Calculated properties

Calculations on splitting of Al(CH3)I* into co-products AlI* and CH3* on the (321) face of molybdenum with harmonic transition-state theory on rev-vdW-DF2 (remark: this method missed its lab check on barriers; no saddle, as the path falls straight to the products; a reactant or product has no intact minimum) yield a log10 of the reverse rate coefficient in s⁻¹ per surface site at 300 °C, for unit coverages of the reacting species of 3.3.
Calculations on the reaction SiH2I2* → SiHI2* + H* on Si-terminated tetragonal MoSi2(112) precovered with 12.1 O per nm² (1.24 nm² cell) with harmonic transition-state theory on RPBE//rev-vdW-DF2 (remark: the surface itself rearranges; the layer has a lower arrangement that the search missed; may include a further rebuilding of the surface) yield a log10 of the reverse rate coefficient in s⁻¹ per surface site at 300 °C, for unit coverages of the reacting species of -0.1.
With harmonic transition-state theory on RPBE//rev-vdW-DF2, we obtain for the decomposition of adsorbed SiH3N(C(CH3)(NCH3))(CH3) to adsorbed SiH2N(C(CH3)(NCH3))(CH3) and adsorbed H over Ru(10-15) (remark: it probably has a faster way to split) a log10 of the reverse rate coefficient in s⁻¹ per surface site at 300 °C, for unit coverages of the reacting species of 9.3 and a log10 of the reactive sticking coefficient at 300 °C of 0.0.
With harmonic transition-state theory on rev-vdW-DF2, we obtain for HCl* → Cl* + H* on Cl-precovered Rh(111) (4.0 Cl atoms/nm²) (periodic surface cell of 1.01 square nanometres) (remark: this method missed its lab check on clean surfaces' barriers; the saddle is mainly another motion than the bond's breaking) a log10 of the reverse rate coefficient in s⁻¹ per surface site at 300 °C, for unit coverages of the reacting species of 5.3.
With harmonic transition-state theory on rev-vdW-DF2, we obtain for Br transfer from adsorbed SiBrI to the Si/Ti-terminated C54-TiSi2(131) surface (unit cell with a < b < c) to give SiI* and Br* (remark: this method missed its lab check on barriers; the surface itself rearranges; a lower minimum than the products' lies just after the saddle; the barrier may be far too high, as the path may not begin at the reactant's lowest pose; the saddle is mainly another motion than the bond's breaking) a log10 of the reverse rate coefficient in s⁻¹ per surface site at 300 °C, for unit coverages of the reacting species of 6.1.
Calculations on the reaction Cu(hfac)(cod)* + H* → Cu(cod)* + Hhfac* on Al-terminated θ-CuAl2(001) (Hhfac: hexafluoroacetylacetone (enol), cod: 1,5-cyclooctadiene, hfac: hexafluoroacetylacetonate) with harmonic transition-state theory on rev-vdW-DF2 (remark: this method missed its lab check on barriers; the barrier may be far too high, as the path may not begin at the reactant's lowest pose; only an estimate, as no saddle converged) yield a log10 of the reverse rate coefficient in s⁻¹ per surface site at 300 °C, for unit coverages of the reacting species of 1.5.
With harmonic transition-state theory on r²SCAN+rVV10//rev-vdW-DF2, we obtain for TiF4* + AlH3* -> AlH3F* + TiF3* on γ-TiAl(110) with Al termination (remark: the same calculation in rev-vdW-DF2 missed its lab check on barriers; a bond is so stretched that an adsorbate may be little more than its pieces; the energy of spin polarization is rev-vdW-DF2's; the slab's lower magnetic state isn't used) a log10 of the reverse rate coefficient in s⁻¹ per surface site at 300 °C, for unit coverages of the reacting species of 9.5.
Calculations on Al(CH3CH(CH2)CH3)Cp* → Al(CH3CH(CH2)CH3)* + Cp* on Al/Co-terminated CoAl(110) (* = adsorbed) with harmonic transition-state theory on optB88-vdW//rev-vdW-DF2 (remark: the same calculation in rev-vdW-DF2 missed its lab check on barriers) yield a log10 of the reverse rate coefficient in s⁻¹ per surface site at 300 °C, for unit coverages of the reacting species of 10.5.
With harmonic transition-state theory on r²SCAN+rVV10//rev-vdW-DF2, we obtain for the Ti(CH3)Cl2 + AlH3Cl → TiH(CH3)Cl2 + AlH2Cl reaction with all species adsorbed on Al-terminated Al3Ti(110) (remark: the same calculation in rev-vdW-DF2 missed its lab check on barriers) a log10 of the reverse rate coefficient in s⁻¹ per surface site at 300 °C, for unit coverages of the reacting species of 6.2.
Calculations on the reaction CpH* → (Cp)* + H* on Al/Ni-terminated NiAl(110) precovered with 6.4 Al(CH3) per nm² (0.94 nm² cell) with harmonic transition-state theory on RPBE//rev-vdW-DF2 (remark: the layer rearranges into a higher form than its reference, and a lower one may exist) yield a log10 of the reverse rate coefficient in s⁻¹ per surface site at 300 °C, for unit coverages of the reacting species of -13.9 and a log10 γ (reaction probability per gas-phase collision with the surface, no blocking by the layer, 300 °C) of -40.5.
With harmonic transition-state theory on rev-vdW-DF2, we obtain for the dissociation of adsorbed CH3CH(CH3)NCHCHNH into adsorbed CH3CH(CH3)NCHCHN and H on the Ni/Si-terminated NiSi(111) surface (remark: this method missed its lab check on barriers) a log10 of the reverse rate coefficient in s⁻¹ per surface site at 300 °C, for unit coverages of the reacting species of 3.9 and a log10 of the reactive sticking coefficient at 300 °C of 0.0.
With harmonic transition-state theory on optB88-vdW//rev-vdW-DF2, we obtain for the reaction Ta(C2H5)F4* + H* → TaF4* + C2H6* on Al-terminated Al3Ta(110) (remark: the same calculation in rev-vdW-DF2 missed its lab check on barriers) a log10 of the reverse rate coefficient in s⁻¹ per surface site at 300 °C, for unit coverages of the reacting species of 1.6.